First-principles data

Crystal; Case; Method; Remark; (+2/+1) charge transition level above the VBM of amorphous La₂O₃ [eV]; EC − Et (+2/+1, a-La₂O₃) [eV]; (+2/+1) charge transition level above the VBM of amorphous SiO₂ [eV]; EC − Et (+2/+1, a-SiO₂) [eV]
an O vacancy near the interface of amorphous La2O3 on amorphous SiO2; 3.1 Å into the amorphous La2O3 from interface 1, at a site bonded to 4 La; HSE; "one site in one model; the glass itself may hold the carrier; a lower structure may be missing; this method missed its lab check"; 3.81; 0.91; 5.92; 1.55